- amorphous Si47Hf32Y21 oxide: r2SCAN+rVV10 (remark: a learned potential made the glass) harmonic heat capacity (100 K) 0.167 J/(g K), harmonic heat capacity (150 K) 0.252 J/(g K), harmonic heat capacity (200 K) 0.319 J/(g K), harmonic heat capacity (250 K) 0.372 J/(g K), harmonic heat capacity (300 K) 0.413 J/(g K), harmonic heat capacity (400 K) 0.472 J/(g K)
- (SiO2)0.83(BaO)0.17 glass: DFT-r2SCAN (remark: a learned potential made the glass) static dielectric constant 5.850
- amorphous As30Ge20Sn15Te35: r2SCAN+rVV10 (remark: a learned potential made the glass; this method failed its lab check; its conductivities tend to be low) Allen-Feldman thermal conductivity (100 K) 0.146 W/(m K), Allen-Feldman thermal conductivity (150 K) 0.152 W/(m K), Allen-Feldman thermal conductivity (200 K) 0.155 W/(m K), Allen-Feldman thermal conductivity (250 K) 0.156 W/(m K), Allen-Feldman thermal conductivity (400 K) 0.158 W/(m K), Allen-Feldman thermal conductivity (500 K) 0.158 W/(m K)
- Si61B33H6 glass (ρ = 2.066 g/cm³): r2SCAN+rVV10 (remark: a learned potential made the glass) Young's modulus 110.080 GPa, mean coordination 4.497, mean bond length 2.138 Å, formation energy 0.302 eV/atom, pressure -3.858 GPa
- Zr33.33O66.67 glass (at.%), aluminum at the zirconium position (AlZr): DFT-HSE06 (remark: this method missed its lab check; a learned potential made the glass) standard deviation over sites of the vertical level above valence band (charge 0 to -1) 0.25 eV
- Ge23Sb20Te19S38 glass: r2SCAN with HSE06's shift (remark: a learned potential made the glass; this method failed a lab check: Tauc gap, between like materials) calculated Tauc gap 1.007 eV
- Ge37Te8Se55 glass: r2SCAN with HSE06's shift (remark: a learned potential made the glass) refractive index at 1550 nm 2.927
- Mo70N30 glass (at.%): DFT-r2SCAN (remark: a learned potential made the glass; some cells are partly ordered; this method failed its lab check) total thermal conductivity (100 K) 1.91 W/(m K), total thermal conductivity (150 K) 2.72 W/(m K), total thermal conductivity (200 K) 3.49 W/(m K), total thermal conductivity (250 K) 4.25 W/(m K), total thermal conductivity (400 K) 6.54 W/(m K), total thermal conductivity (500 K) 8.09 W/(m K)
- H40N30B20Si10 glass (ρ = 1.727 g/cm³): r2SCAN+rVV10 (remark: a learned potential made the glass) pressure 1.5 GPa
- In20Ge6Sb21Se53 glass: r2SCAN+rVV10 (remark: a learned potential made the glass) density 5.436 g/cm³, Young's modulus 27.208 GPa, mean coordination 3.273, mean bond length 2.692 Å, formation energy -0.334 eV/atom
- amorphous 34.2In2O3–38.9GeO2–26.8WO3 (mol%): r2SCAN+rVV10 (remark: a learned potential made the glass) Cahill-Pohl minimum thermal conductivity at 300 K 0.80 W/(m K), Cahill-Pohl minimum thermal conductivity at high temperature 0.87 W/(m K), longitudinal speed of sound 4.32 km/s, transverse speed of sound 2.22 km/s
- amorphous Si57Ba27B16 oxynitride with 55% N: r2SCAN+rVV10 (remark: a learned potential made the glass) harmonic heat capacity (100 K) 0.195 J/(g K), harmonic heat capacity (150 K) 0.285 J/(g K), harmonic heat capacity (200 K) 0.362 J/(g K), harmonic heat capacity (250 K) 0.428 J/(g K), harmonic heat capacity (300 K) 0.482 J/(g K), harmonic heat capacity (400 K) 0.565 J/(g K)